First-principles data

crystal	space group	case	functional	remark	thermal expansion coefficient along the c axis at 300 K [10⁻⁶/K]	expt.
CdZnTe2	P3m1	-	PBEsol	doubtful	5.366	-
wurtzite cadmium selenide	-	-	PBEsol	doubtful	2.509	linear thermal expansion coefficient = 2.76 10⁻⁶/K (wurtzite, along c, 300 K)
anti-CdCl2-type cesium oxide	R-3m	pressure: 1.5 GPa	PBEsol	doubtful	-7.435	-
Al2PN	R3m	-	PBEsol	doubtful	1.918	-
delafossite CuGaO2	R-3m	-	PBEsol	doubtful	2.144	-